Relaxed structures from a DFT study of the reaction Ni(dmap)2* → Ni(CH3N(CH3)CHCH(CH3)O)(dmap)* + H* on Ni/Si-terminated NiSi(111) precovered with 3.9 CH3 per nm²

They can include metastable forms and reference structures, such as a clean host or a free molecule. Learned potentials proposed many of the starting structures, and made any amorphous part.

A slab (C6H18Ni56Si64), relaxed in rev-vdW-DF2 with the first 68 atoms held:
144
Lattice="12.7812 0 0 -2.3901 12.0786 0 0 0 27.5" pbc="T T F"
Si 12.391 1.375 6
Si 5.402 4.395 6
Si 11.195 7.415 6
Si 4.207 10.434 6
Ni 7.761 0.351 6.214
Ni 0.773 3.371 6.214
Ni 6.566 6.391 6.214
Ni -0.422 9.41 6.214
Si 2.795 2.331 6.349
Si 8.588 5.351 6.349
Si 1.6 8.37 6.349
Si 7.393 11.39 6.349
Si 8.068 2.721 6.425
Si 1.08 5.741 6.425
Si 6.873 8.76 6.425
Si -0.115 11.78 6.425
Ni 10.09 1.681 6.56
Ni 3.102 4.701 6.56
Ni 8.895 7.721 6.56
Ni 1.907 10.74 6.56
Si 5.46 0.657 6.774
Si 11.253 3.677 6.774
Si 4.265 6.697 6.774
Si 10.058 9.716 6.774
Ni 4.741 2.824 7.511
Ni 10.534 5.844 7.511
Ni 3.546 8.863 7.511
Ni 9.339 11.883 7.511
Ni 1.213 1.257 7.78
Ni 7.007 4.277 7.78
Ni 0.018 7.296 7.78
Ni 5.811 10.316 7.78
Si 7.483 0.404 8.517
Si 0.494 3.424 8.517
Si 6.288 6.443 8.517
Si -0.701 9.463 8.517
Ni 8.646 2.4 8.731
Ni 1.658 5.42 8.731
Ni 7.451 8.439 8.731
Ni 0.463 11.459 8.731
Si 10.668 1.36 8.866
Si 3.16 1.75 8.942
Si 3.68 4.379 8.866
Si 8.953 4.77 8.942
Si 9.473 7.399 8.866
Si 1.965 7.789 8.942
Si 2.485 10.419 8.866
Si 7.758 10.809 8.942
Ni 5.182 0.71 9.077
Ni 10.975 3.73 9.077
Ni 3.987 6.749 9.077
Ni 9.78 9.769 9.077
Si 6.345 2.706 9.291
Si -0.643 5.725 9.291
Si 5.15 8.745 9.291
Si -1.838 11.765 9.291
Ni -0.167 1.853 10.028
Ni 5.627 4.873 10.028
Ni -1.362 7.892 10.028
Ni 4.432 10.912 10.028
Ni 9.087 0.286 10.296
Ni 2.099 3.305 10.296
Ni 7.892 6.325 10.296
Ni 0.903 9.345 10.296
Si 8.368 2.453 11.033
Si 1.38 5.472 11.033
Si 7.173 8.492 11.033
Si 0.185 11.512 11.033
Ni 3.745 1.41 11.17
Ni 8.365 10.481 11.204
Ni 9.503 4.475 11.264
Ni 2.559 7.495 11.254
Si 5.744 0.36 11.436
Si 11.523 3.389 11.411
Si 4.605 6.445 11.414
Si 9.827 6.847 11.426
Si 10.383 9.444 11.44
Si 2.851 9.847 11.431
Si 11.026 0.772 11.459
Ni 6.038 2.728 11.538
Si 4.039 3.785 11.471
Ni -0.923 5.76 11.562
Ni 4.907 8.797 11.58
Ni -2.091 11.818 11.58
Si 0.25 7.762 11.749
Si 6.079 10.794 11.747
Si 1.468 1.726 11.811
Si 7.19 4.773 11.782
Ni 0.706 3.897 12.549
Ni 7.63 0.901 12.644
Ni 9.909 2.33 12.844
Ni 2.932 5.334 12.786
Ni 6.458 7.046 12.759
Ni -0.545 9.962 12.771
Ni 8.786 8.393 12.853
Ni 1.769 11.391 12.865
Si 3.537 1.433 13.507
Si 9.152 4.417 13.627
Ni 10.342 6.459 13.588
Si 2.279 7.424 13.622
Ni 3.366 9.491 13.602
Si 8.059 10.434 13.59
Ni 11.489 0.481 13.67
Ni 4.588 3.505 13.718
Si 6.662 2.574 13.805
Si -0.547 5.334 13.946
Si 4.825 5.871 13.939
Ni -0.098 7.577 13.905
Ni 5.666 10.635 13.873
Ni 1.071 1.731 14.026
Si 11.84 2.859 13.977
Ni 6.835 4.777 13.964
Si -1.715 11.514 13.96
Si 2.368 3.617 14.227
Si 10.667 8.746 14.18
Si 3.688 11.765 14.151
Si 9.281 0.453 14.264
Si 8.188 6.682 14.323
Si 5.191 8.393 14.332
Si 1.182 9.587 14.307
C 1.287 0.212 15.659
H 1.363 1.341 15.802
C 5.927 0.225 15.988
H -0.124 11.899 15.956
C 10.388 9.106 16.05
H 5.031 0.832 16.185
C 8.107 6.694 16.227
C 5.344 8.376 16.25
H 9.392 9.539 16.227
C 1.183 9.652 16.216
H 6.818 0.798 16.284
H -1.885 12.018 16.383
H -1.646 9.796 16.458
H 7.263 6.083 16.58
H 9.036 6.239 16.602
H 8.009 7.703 16.647
H 10.467 8.158 16.602
H 4.426 8.855 16.624
H 2.007 9.009 16.561
H 6.197 8.979 16.593
H 1.365 10.665 16.6
H 3.505 11.395 16.61
H 5.411 7.367 16.677
H 0.254 9.268 16.657
